DFT results

Within RPBE on r2SCAN geometries, Nb migration by the vacancy mechanism in AuAl2 (Fm-3m) (on Al's site, paired with a vacancy of Al) (remark: not checked against measurements; activation energies built on it missed their lab check) is found to have a 3D migration barrier of 1.54 eV and a peak energy of the highest impurity–vacancy exchange step, measured from the most strongly bound impurity–vacancy pair of 1.54 eV.

an extra Mo atom in amorphous SiO2 of ordinary density, built by bond switching (charge +1, mean over cells) was studied in HSE06 on r2SCAN geometries (remark: not checked against measurements; the glass is a bond-switching model), where its effective migration barrier over 10 Å, measured from the lowest site equals 0.72 eV.